r2SCAN gives Sc substituting for Nb in NbPt6In [P4/mmm] (1 in 4) a lattice parameter a of 3.995 Å, a unit-cell parameter c of 7.983 Å, a mean dopant–neighbour distance over the 12 closest atoms of 2.812 Å and a volume change per atom of -0.045 %. LDA gives a (100)-oriented Sr2Ca2Bi2S surface [I4/mmm] (12.9 Å thick) (remark: doubtful: it includes the strain energy of another functional's geometry) an E_surf of 0.7 J/m^2. r2SCAN+rVV10 predicts that the (001) surface of Hf2Sb [I4/mmm] (18.9 Å film) (remark: doubtful: it includes the strain energy of another functional's geometry) has an E_surf of 2.7 J/m^2. LDA predicts that a neutral arsenic-on-aluminum antisite in ordered In0.75Al0.25As0.5Sb0.5 [Fmm2] (32-atom host supercell, chemical potentials taken from the elemental phases) (remark: doubtful: it includes the strain energy of another functional's geometry) has an E_f of 1.7 eV. r2SCAN gives substitutional silicon on the aluminum site (next to 2 Al and 6 Cu) in Ca2Cu7Al3 [P2/m] (1 in every 6 substituted) a density of states within about 0.4 eV of the Fermi energy of 0.401 states/eV per atom. r2SCAN gives a (10-10)-oriented Sc3CoAl3Sn2 surface [P-62m] (12.0 Å thick) an E_vac − EF of 3.8 eV. r2SCAN gives a neutral missing boron atom (site 2 of 2) in Cd5B3O9F [Cm] (cell size N_atoms = 36) a net spin magnetization integrated over the cell of 1 Bohr magnetons and a largest atomic spin magnetic moment of 0.403 Bohr magnetons. TM gives neutral interstitial lanthanum in LaNi3Cu2 [P6/mmm] (cell size N_atoms = 36) a density of states within about 0.4 eV of the Fermi energy of 0.602 states/eV per atom. rev-vdW-DF2 predicts that substitutional manganese on the ruthenium site in LaRuIrB2 [I-4m2] (11.1% Mn doping) has a density of states within about 0.4 eV of the Fermi energy of 0.423 states/eV per atom. rVV10 predicts that a neutral missing iodine atom (site 1 of 2) in NbOBrI2 [C2] (cell size N_atoms = 30) (remark: doubtful: differences from other cells or methods may come from unequal k-meshes, smearings or other settings) has a largest atomic spin magnetic moment of 0.189 Bohr magnetons. r2SCAN predicts that a (10-10)-oriented ordered W0.625Mo0.375 surface [R32] (10.2 Å thick) has an E_surf of 3.6 J/m^2. GAM gives substitutional cadmium on the cobalt site in Heusler NbCo2Al [Fm-3m] (12.5% Cd doping) a density of states within about 0.4 eV of the Fermi energy of 0.495 states/eV per atom, a DOS spin polarization near EF of -11.47 %, a net spin magnetization integrated over the cell of 7.102 Bohr magnetons and a largest atomic spin magnetic moment of 1.321 Bohr magnetons.